## HfNbCSn (P63mc), (10-10) surface, 8.4 Å film
DFT (r2SCAN) results
work function: 3.85 eV

## ordered Mg0.25Zn0.75LaSn (C2/m, No. 12)
DFT (r2SCAN) results
D(E) averaged from about 0.4 eV below to about 0.4 eV above EF: 0.480 states/eV per atom
GH: 32.91 GPa
VRH Young's modulus: 82.53 GPa
ΔH_mix relative to MgLaSn (I4/mmm) and ZnLaSn (I4/mmm): 3.539 meV per atom
νH: 0.254
longitudinal acoustic velocity (polycrystalline average): 3.950 km/s

## Ti2V2W3 (R-3m, No. 166), neutral vanadium on the tungsten site (8-fold site), supercell size: 28 atoms
hybrid DFT (HSE06) results
D(E) averaged from about 0.4 eV below to about 0.4 eV above EF: 1.041 states/eV per atom

## Ca6AgGa5(010) (Cmmm, No. 65), 23.0 Å slab
DFT (r2SCAN) results
work function: 3.33 eV

## TiMoSe2Te2 (P3m1, No. 156), selenium-site bismuth (BiSe) (next to 3 Ti), 1 of 8 replaced
DFT-LDA results
D(E) averaged from about 0.4 eV below to about 0.4 eV above EF: 0.488 states/eV per atom

## InGa2P3 (P2, No. 3), neutral oxygen interstitial defect (O_i), supercell size: 24 atoms
DD-PBE0 results
calculated width of the largest electronic gap close to EF: 1.837 eV
calculated energy separation between the highest filled and lowest empty states: 1.837 eV

## La3Pt2 (R-3), neutral La vacancy (5-fold site), 30-atom cell
BEEF-vdW results
remark: doubtful: a label or description may not fit the structure that was computed
D(E) averaged from about 0.4 eV below to about 0.4 eV above EF: 0.969 states/eV per atom

## SrCuF4 (I4/mcm, No. 140), fluorine-site sulfur (SF), 1 of 16 replaced
SevenNet-l3i5 (machine-learned potential) results
substitution energy E_sub: 4.47 eV